Calculated properties

Crystal; Space group; System; Method; Remark; Result
hexagonal tantalum nitride; No. 187; vacancy-mediated aluminum diffusion, occupying the N lattice site, associated with a missing N atom; PBEsol on r²SCAN geometries; "not checked against measurements; may not be converged with the cell's size"; solute-vacancy binding energy (positive if they attract) 0.75 eV
bare Ru(0001) versus methylated amorphous SiO2 (SiOCH model) with 2.8 Si-CH3 per nm² and 1.4 OH per nm²; -; "initial uptake of tricarbonyl(1,3-cyclohexadiene)ruthenium after the inhibitor butylphosphonic acid (100 Pa; a layer with a one-molecule gap in each cell wherever it stays, which leaves SiOCH with none), gas-phase precursor at a pressure of 10 Pa"; transition-state theory on rev-vdW-DF2//r²SCAN+rVV10 (no better than guessing on published processes); "this method missed its lab check on sticking probabilities; first steps on ideal surfaces, not a film's selectivity; one patch of a glass that a learned potential made; the limits are for a further step that takes 1 s or no time; the slab may have a lower form; this approach missed its lab check on selectivity; uptake on Ru(0001) is rough"; "lower limit of log10 of the uptake rate on Ru(0001) over that on SiOCH (150 °C) -18.4; lower limit of log10 of the uptake rate on Ru(0001) over that on SiOCH (250 °C) -15.2; upper limit of log10 of the uptake rate on Ru(0001) over that on SiOCH (150 °C) -16.0; upper limit of log10 of the uptake rate on Ru(0001) over that on SiOCH (250 °C) -13.4"
amorphous InGaZnO_x (In/Ga/Zn molar ratio 1/1/4); -; O atom (bonded to 1 Ga and 2 Zn at 1.85 to 1.90 Å), pristine, quenched model 3; r²SCAN; "such values missed their lab check; a learned potential made the glass"; "quadrupole coupling C_Q of ¹⁷O 3.89 MHz; field-gradient asymmetry η 0.41"
amorphous Ga-Zn oxide (Ga:Zn = 5:1); -; "Zn atom (neighbours O at 1.92, 1.92, 2.01 and 2.14 Å; H at 1.86 Å; nearest metal Ga at 2.88 Å; 1.86 Å from the defect) at interstitial H (charge 0; as H on metal; nearest metals Zn at 1.9 Å, Ga at 1.9 Å, Ga at 2.2 Å, Ga at 2.9 Å and Zn at 2.9 Å)"; LAK on r²SCAN geometries; "a learned potential made the glass; this form is never the stable one in HSE06"; "net s spin on the atom (in its PAW sphere) -0.005 electrons; net p spin on the atom (in its PAW sphere) -0.004 electrons; net d spin on the atom (in its PAW sphere) 0.043 electrons"